Computed values

An ordered monolayer of the carboxylic acid C12H22O2 (R-COOH → RCOO* + ½ H2, R = undec-10-enyl) on pristine (111) facet of Rh (Γ = 4.02 molecules nm⁻², 1/cell) was studied in BEEF-vdW on rev-vdW-DF2 geometries (remark: not checked against measurements), where its ΔE_rxn per molecule (vs uncoated surface + gas, negative if favourable) equals -1.26 eV and its work function of the unfunctionalized surface equals 5.36 eV. An H atom (neighbours Ga at 1.86 Å (which has 4 O); nearest O at 2.43 and 2.44 Å; H at 0.922 Å) at an O vacancy holding two H (charge +1; as H2; the missing O was bonded to 2 Ga and 2 Zn; nearest metals Ga at 2.2 Å, Ga at 2.3 Å, Zn at 2.3 Å, Zn at 2.4 Å and Zn at 3.4 Å) in Ga-Zn-O in the amorphous phase (Ga:Zn at. ratio 2:1) was studied in LAK on r²SCAN geometries (remark: not checked against measurements; a learned potential made the glass; this form is never the stable one in HSE06), where its isotropic hyperfine constant A_iso of ¹H equals 240 MHz, its smallest-magnitude eigenvalue of the ¹H hyperfine matrix equals 223 MHz, its intermediate-magnitude principal value of the ¹H hyperfine tensor equals 224 MHz and its A_max(¹H) (hyperfine principal value of largest magnitude) equals 273 MHz. the aqueous equilibrium [Sc(NH2OH)(H2O)6]³⁺ ⇌ [Sc(NH2O)(H2O)5]²⁺ + H2O + H⁺ (ligand, in any protonation state: hydroxylamine) was studied in r²SCAN-D4/SMD//B3LYP-D4 with no outer waters and a literature proton hydration energy (remark: the same calculation in ωB97M-V/SMD missed its lab check; the method's mean absolute error on like measurements is 4.0 log units), where its pKa (25 °C) equals -2.8. An O atom (bonded to O and 3 Hf of the surface) of adsorbed atomic O on HfO2(-111) (monoclinic, fluorinated, F coverage 18.3 nm⁻²) (adsorbate coverage of 0.76 per nm²) was studied in r²SCAN ΔSCF on r²SCAN+rVV10 geometries (remark: its lab check passed, but had no case like this; the surface is metastable, as it has a lower form; a bond of the surface opens; less sure, as electrons probably drifted into a level that the hole pulls down), where its binding energy E_b of the oxygen 1s level with respect to the vacuum level of the surface without adsorbates (calibrated to one measured line) equals 540.37 eV, its binding energy offset of the oxygen 1s photoemission peak from the substrate's own peak equals 2.53 eV and its final-state term of ΔE_B(O 1s) relative to the substrate peak equals -0.05 eV. decomposition of SiH3N(CH3)2* to N(CH3)2* + SiH3* on t-WSi2(112) with Si termination and a precoverage of 9.6 CO/nm² (supercell area of 1.24 nm²) was studied in harmonic transition-state theory on RPBE//rev-vdW-DF2 (remark: the layer has a lower arrangement that the search missed; the surface itself rearranges; counts from the reactant's rearranged layer; the top may be too high, as its layer is in a higher form than the reactant's; the search may have missed a lower arrangement of the layer; may include a further rebuilding of the surface; the layer is metastable; may be too fast, as any rise to the separated fragments isn't counted), where its log10 of the reactive uptake coefficient at 300 °C, excluding site blocking by the layer equals -23.7. A Ga atom (neighbours O at 1.82, 1.84, 1.89 and 1.90 Å; nearest metal Ga at 3.06 Å; 2.35 Å from the defect) at interstitial H (charge +1; as a hydroxyl; nearest metals Ga at 2.4 Å, Ga at 2.5 Å, Ga at 2.7 Å, Ga at 3.1 Å and Ga at 3.4 Å) in amorphous Ga-Zn oxide (Ga:Zn = 5:1) was studied in LAK ΔSCF on r²SCAN geometries (remark: not checked against measurements; a learned potential made the glass; includes a lasting rearrangement of the glass; without the cell's charged background, about 0.2 eV higher per unit of positive charge), where its gallium 2p core-level binding energy minus its mean value in the film without defects equals 0.56 eV. The band of the O-H stretch of hydrogen-bonded OH bonded to Si (mixed with the O-H stretch of weakly hydrogen-bonded OH bonded to Hf and Si; the higher in wavenumber of 2 such; one mode per cell) at the reacting site after the step O-HfCl3* + glycol → O-HfCl2(OCH2CH2OH)* + HCl (earlier: HfCl4 binds at O-H and loses Cl as HCl) on α-cristobalite SiO2(101) surface with 4.9 single silanol groups per nm² (1.6 nm² surface cell) was studied in rev-vdW-DF2 (remark: not checked against measurements; the product may have lower forms), where its out-of-plane IR intensity per cell equals 190 km/mol. solid Li2Pb2(OtBu)6 (P21/c molecular crystal with 2 formula units in the primitive unit cell) was studied in PBE0-D4//rev-vdW-DF2 (remark: the same calculation in rev-vdW-DF2 missed its lab check on differences between like compounds), where its static sublimation energy without vibrational contributions equals 124.8 kJ/mol, its subl. enthalpy (298 K, ΔE_static − 2RT approximation) equals 119.8 kJ/mol and its D4 dispersion contribution to the static sublimation energy equals 144.0 kJ/mol. Within PBEsol on HSE06 geometries, a Cd–Ge defect pair (Cd_Ga–Ge_Ga) in wurtzite GaN [#186] (charge +1, spin 1/2, about C1 symmetry, nucleus: Ge with 4 N at 1.83 to 1.89 Å, part of the defect, 3.92 Å from the atom with the most spin) is found to have a germanium-73 quadrupole coupling constant (QCC) of 14.2 MHz and an integrated spin magnetization in the atom's Voronoi volume of 0.000 electrons. The recoil ejection of MoCl2 from the surface of monolayer MoS2 with Cl substituting for S at 2.9 per nm² (13.12 eV recoil along the outward surface normal applied to MoCl2 as a unit, bridging ligands included, 4 Mo-S and 4 Cl-Mo surface bonds, Mo 1.90 Å beneath the topmost atom, 1.40 nm² supercell, T = 0 K, single MD trajectory) was studied in r²SCAN molecular dynamics, where its potential energy change at 14.8 fs equals 2.48 eV, its potential energy change at 30.71 fs equals 4.31 eV, its potential energy change at 49.44 fs equals 5.51 eV, its potential energy change at 72.46 fs equals 6.16 eV, its potential energy change at 97.45 fs equals 6.42 eV and its potential energy change at 125.57 fs equals 8.37 eV. Within LAK on r²SCAN geometries, S-substituted 4H-SiC (P63mc, 6.25% of C atoms replaced, dopant density 3.0×10²¹ cm⁻³) (neutral dopant in a periodic supercell, hexagonal site with 4 Si neighbors, undoped r2SCAN lattice parameters, 3m site symmetry, without SOC) (remark: not checked against measurements; the structure may be peculiar to so small a cell; another form is close in energy, and other methods may prefer it) is found to have a computed energy gap between the highest occupied and lowest unoccupied bands of the doped cell on the k-point mesh of 0.847 eV. Within r²SCAN-D4//ωB97X-D3(BJ), the gas-phase ion-pair formation e⁻ + MnCp(CO)2(N2) → Mn(CO)2(N2)⁺ + Cp⁻ + e⁻ (remark: not checked against measurements) is found to have a thermochemical threshold at 0 K of 9.78 eV. wurtzite ZnO co-doped with Na (8.33% of cation sites) and In (8.33% of cation sites) (σ = 0, Zn40Na4In4O48 SQS (one configuration), homogeneous P reversal, wurtzite → h-BN-like → inverted wurtzite) was studied in LDA (remark: not checked against measurements), where its energy barrier for polarization reversal equals 73.7 meV per formula unit, its total energy change on polarization reversal with the dopant configuration frozen equals 6.5 meV per formula unit and its P_s along c (ΔP/2) equals 80.8 μC/cm². SiH2I2 adsorbed on Ru/Si-terminated CsCl-type RuSi(110) precovered with 6.2 CO per nm² (supercell area of 0.97 nm²) was studied in rev-vdW-DF2 (remark: this method missed its lab check on clean surfaces; it may split as it lands), where its energy of adsorption (negative = exothermic) equals -1.07 eV and its change in adsorption energy relative to the clean surface (positive = weaker binding) equals 0.82 eV. Within r²SCAN with semicore states, a Ga atom (bonded to 5 O at 1.85 to 2.15 Å) in amorphous oxide with a metal composition of In:Ga:Zn = 1:4:1 (quenched sample no. 5, free of defects) (remark: such values missed their lab check; a learned potential made the glass) is found to have a C_Q(⁷¹Ga) of 14.3 MHz. a zero-bias MIM junction of FE Hf0.5Zr0.5O2(111) (Pca2_1) with Ru(0001) on both sides (6 cation planes thick, ordered alloy, hcp Ru strained to fit the film, abrupt single-domain model, polarization counted from cubic fluorite, with Mo in place of all the outermost cations and 1 O added for each outermost cation at its top interface, polarized toward the top interface) was studied in TASK on r²SCAN+rVV10 geometries (remark: the same calculation in HSE06 missed its lab check; rough, as the potential in the film isn't linear; the film became distorted at an interface), where its Φ_n (P pointing away from the interface) equals 2.39 eV, its n-type SBH (polarization into the interface) equals 2.81 eV, its p-type SBH (polarization away from the interface) equals 3.02 eV and its p-type SBH (polarization into the interface) equals 2.59 eV. Within HSE06, Sc on Hf's site next to Ta on Hf's site in HfZrO4 [Pc] (polar orthorhombic phase, Hf and Zr in alternate (001) planes, charge +1, spin 1/2, about C1 symmetry, nucleus: O with 1 Hf at 2.02 Å, 1 Zr at 2.13 Å and 1 Sc at 2.15 Å, 2.68 Å from the atom with the most spin) is found to have a smallest-magnitude principal value of the ¹⁷O hyperfine tensor of 0.84 MHz, a principal component of A(¹⁷O) with the second-largest magnitude of 1.12 MHz, an oxygen-17 hyperfine interaction tensor eigenvalue farthest from zero of -24.7 MHz and a core-polarisation term of the isotropic ¹⁷O HFCC of 7.11 MHz. An O atom (bonded to 1 N at 1.21 Å and 1 In at 2.36 Å with an angle of 95°; bonded to the added N; 0.5 Å into the amorphous InGa3Zn2O8 from the interface) at an O vacancy with added N (charge +5; 0.3 Å into the amorphous InGa3Zn2O8 from the interface) in a stack of non-crystalline HfO2 layer over a non-crystalline InGa3Zn2O8 underlayer was studied in HSE06 (remark: one small model of the interface; includes a wider rearrangement of the stack; atoms move off their sites), where its ground-state intrinsic atomic orbital (IAO) charge on the oxygen atom equals -0.25 e. Within r²SCAN on r²SCAN+rVV10 geometries, a surface Pd atom (bonded to 9 Pd, and to Ga of the adsorbate; level with the adsorbate-free surface's top heavy atom; one of 3 alike) beside reacted GaEt3 (split into C2H5Ga (on Pd) and 2 × C2H5 (on Pd)) on pristine palladium (111) substrate (adsorbate coverage of 0.95 per nm²) (remark: other products may be lower) is found to have a Pd Bader charge (ground state) of -0.16 e, a Bader charge on Pd in the core-hole state, including the charge of the hole of 0.06 e and a peak-to-peak variation of the initial-state palladium 3d5/2 shift among like atoms of 0.13 eV. Within CCSD(T)//ωB97X-D3(BJ), the gas-phase EI fragmentation pathway NbF2Cl3 + e⁻ → NbFCl3 + F⁺ + 2e⁻ (remark: not checked against measurements; some of this molecule's thresholds have a large triples correction) is found to have a thermochemical threshold at 0 K of 22.11 eV. A surface Si atom (bonded to H and 2 Si, and to C of the adsorbate; 1.6 Å below the adsorbate-free surface's top heavy atom) beside reacted hexafluoroacetylacetone (enol) (inserted into a surface Si-Si bond) on Si(100)(2×1) with 0.5 ML NH2 and 0.5 ML H paired on each dimer, with NH2 confined to one side of the row (adsorbate coverage of 0.85 per nm²) was studied in HSE06 ΔSCF on r²SCAN+rVV10 geometries (remark: its lab check passed, but had no case like this; other products may be lower), where its binding energy E_b of the silicon 2p3/2 level with respect to the vacuum level of the surface without adsorbates (calibrated to one measured line) equals 104.21 eV and its binding energy offset of the silicon 2p3/2 photoemission peak from the substrate's own peak equals 0.85 eV. An O atom (bonded to 2 Ga and 2 Zn; to 1 In, 2 Ga and 1 Zn without the defect; 3.40 Å from the defect) at an O vacancy (charge 0; the missing O was bonded to 2 In, 1 Ga and 1 Zn; nearest metals In at 1.9 Å, Ga at 2.2 Å, Zn at 2.4 Å, In at 2.8 Å and Ga at 3.5 Å) in amorphous oxide with a metal composition of In:Ga:Zn = 2:3:1 was studied in r2SCAN (remark: such values missed their lab check; a learned potential made the glass), where its ¹⁷O C_Q equals 3.90 MHz and its electric field gradient asymmetry parameter equals 0.15. Within HSE06 ΔSCF on r²SCAN geometries, an Al–C defect pair (Al_B–C_B) in hexagonal BN (at the measured lattice, charge -1, atom: N with 1 C at 1.31 Å, 1 B at 1.46 Å and 1 Al at 1.87 Å, 1.3 Å from the defect) (remark: such values missed their lab check) is found to have a change in nitrogen 1s binding energy from its perfect-crystal value of -0.70 eV. Within optB88-vdW//rev-vdW-DF2, CH2CHCCH adsorbed on Si/Ti-terminated Ti5Si3(0001) (remark: the same calculation in rev-vdW-DF2 missed its lab check on binding energies; the program warned about an electronic state) is found to have a ΔG of adsorption at 200 °C and a pressure of 10 Pa, harmonic adsorbate model of -3.08 eV, a ΔG of adsorption at 300 °C and a pressure of 10 Pa, harmonic adsorbate model of -2.78 eV and a ΔG of adsorption at 400 °C and a pressure of 10 Pa, harmonic adsorbate model of -2.48 eV.